orthorhombic SrZn2As2(001) (space group No. 62); DFT (r2SCAN); ΔE_ads of undissociated H2 at the r²SCAN level -0.11 eV
NdBN (space group Cmcm); DFT (r2SCAN); volume per atom 13.4 Å³/atom
tetragonal Sc4TiN4 (space group No. 87); DFT (r2SCAN); shear modulus μ 124 GPa; tensile modulus 301 GPa
trigonal Al15Ge16O45(BO3) (space group No. 143); DFT (r2SCAN); K_0 139 GPa
monoclinic MoSb7As24Te48 (space group No. 8); hybrid DFT (HSE06); computed energy band gap 0.54 eV
cubic Fe6Ga2B (space group No. 225); DFT (r2SCAN); maximum atomic magnetic moment μ_max 2.46 Bohr magnetons; net magnetization 1.61 T; Fermi-level spin polarization magnitude 60 %; energy change from FM to the most stable non-FM ordering 126 meV per magnetic atom
orthorhombic BaTa2O6(100) (space group No. 55), against: InP; HSE06, as a correction to r2SCAN; HSE06 ionisation potential (IP) 7.09 eV; EA (HSE06) 2.62 eV
tetragonal TcGaSi (space group No. 107); DFT (r2SCAN); shear modulus μ 159 GPa; tensile modulus 377 GPa
monoclinic Fe3Ir2 (space group No. 12), isolated Mg solute atom; DFT (r2SCAN); solution energy of Mg -0.04 eV; solution energy of Mg referenced to its chemical potential at saturation 0.50 eV; ΔV per Mg atom 4.1 Å³
sillenite Bi12GeO20; DFT (r2SCAN); electronic dielectric constant 5.67; frequency of the lowest Γ-point optical mode 45 cm^-1; frequency of the highest optical mode at the Γ point (LO–TO splitting included) 709 cm^-1
triclinic Ni7RhSi8 (space group No. 2); DFT (r2SCAN); volume per atom 12.2 Å³/atom
Rh3Ge4 (space group Pnma); DFT (r2SCAN); shear modulus μ 71 GPa; tensile modulus 187 GPa
rhombohedral FeCo6 (space group No. 148); revTPSS; formation enthalpy 0.01 eV/atom
GeSi2O6 (space group C2); hybrid DFT (HSE06); net magnetic moment μ 0.00 μB/atom
Zr15RhSi16 (space group C2); DFT (r2SCAN); volume per atom 17.4 Å³/atom
monoclinic SnHPO3 (space group No. 14); r2SCAN+rVV10; net magnetic moment μ 0.00 μB/atom